Computed values

HSE06 predicts that one N atom replacing one O atom in amorphous Ga-Zn oxide (Ga:Zn atomic ratio 2:1) (mean over 3 sites with 2 Ga + 2 Zn around the replaced O) (remark: a learned potential made the glass; not checked against measurements, and a related check on crystals missed; a single hole may be bound too weakly) has a transition level below conduction band (+1/0) of 1.28 eV, a transition level below conduction band (0/-1) of 1.65 eV, a transition level above valence band (+1/0) of 1.78 eV and a transition level above valence band (0/-1) of 1.42 eV. DD-RSH-CAM predicts that a Cd-on-Ge substitution in ordered Ge₀.₂₅Si₀.₇₅ (space group #115) (an ordered alloy) (remark: a charge may not be stable; may be too deep; this method missed its lab check) has a transition level below conduction band (-1/-2) of 0.13 eV. HSE06 gives a F-on-S substitution in molybdenite (molybdenum disulfide) (space group #194) (remark: this method missed its lab check) a transition level below conduction band (+1/0) of 0.85 eV. HSE06 (relaxed in HSE06) gives an O vacancy in amorphous In-Ga-Zn oxide (In:Ga:Zn = 1:1:2) (162-atom sample no. 4) (remark: a learned potential made the glass; not checked against measurements; the RPA puts such levels lower in energy) a transition level below conduction band (+2/0, between each charge's most stable site) of 0.07 eV. HSE06 gives F on O's site in amorphous In-Ga-Zn oxide (In:Ga:Zn = 3:2:1) (at an O site originally bonded to Ga at 1.87 Å, Zn at 2.04 Å, Zn at 2.09 Å, In at 2.10 Å) (remark: a learned potential made the glass; not checked against measurements; one site in one model; one of its charges may have a lower form; includes a lasting rearrangement of the glass) a transition level below conduction band (+1/-1) of -1.12 eV. DD-PBE0 gives amorphous indium silicon zinc oxide (In:Si:Zn = 3:1:2 in atomic ratio) with interstitial hydrogen (mean over samples) (remark: a learned potential made the glass; not checked against measurements; some of its traps are shallow in r2SCAN, and may ionise in a larger cell) a transition level below conduction band (+1/-1, between each charge's most stable site) of -0.04 eV. DD-PBE0 gives N on O's site in amorphous In-Ga-Zn oxide (In:Ga:Zn = 3:1:1) (at an O site originally bonded to Zn at 1.92 Å, In at 2.06 Å, In at 2.08 Å) (remark: a learned potential made the glass; not checked against measurements, and a related check on crystals missed; a single hole may be bound too weakly; one site in one model; includes a lasting rearrangement of the glass) a transition level below conduction band (+1/0) of 0.68 eV and a transition level above valence band (+1/0) of 2.26 eV. r2SCAN+rVV10 gives substitutional Sb at the B site with an adjacent H adatom in a freestanding h-BN monolayer (remark: the conduction band edge is a weakly bound state; such values missed their lab check) a transition level below conduction band (+1/0) of 4.16 eV and a transition level below conduction band (0/-1) of 1.27 eV. HISS predicts that H interstitial in amorphous In-Sn-O (In:Sn = 5:1) (mean over samples) (remark: a learned potential made the glass; not checked against measurements; some of its traps are shallow in r2SCAN, and may ionise in a larger cell) has a transition level below conduction band (+1/-1, between each charge's most stable site) of -0.75 eV. DD-PBE0 gives interstitial H in amorphous In-Mg oxide (In:Mg = 5:1) (145-atom sample no. 5) (remark: a learned potential made the glass; not checked against measurements) a transition level below conduction band (+1/-1, between each charge's most stable site, counting only the hydride at -1) of -0.95 eV and a transition level below conduction band (+1/-1, between each charge's most stable site) of -0.74 eV. HISS predicts that oxygen vacancy (V_O) in amorphous indium gallium zinc oxide with In:Ga:Zn = 5:1:3 (168-atom sample no. 2) (remark: a learned potential made the glass; not checked against measurements) has a transition level below conduction band (+2/0, between each charge's most stable site) of -0.36 eV. HISS gives O interstitial in low-density amorphous InGaZnO₄ (5.53 g/cm³) (at a site where it rests at charge 0 as a peroxide ion, with O bonded to Zn at 2.00 Å, Ga at 2.05 Å, In at 2.38 Å, and O bonded to Zn at 1.97 Å, Zn at 2.11 Å) (remark: a learned potential made the glass; not checked against measurements, and a related check on crystals missed; a single hole may be bound too weakly; one site in one model; includes a lasting rearrangement of the glass) a transition level below conduction band (0/-1) of 1.30 eV, a transition level below conduction band (-1/-2) of 1.77 eV, a transition level above valence band (0/-1) of 2.20 eV and a transition level above valence band (-1/-2) of 1.73 eV.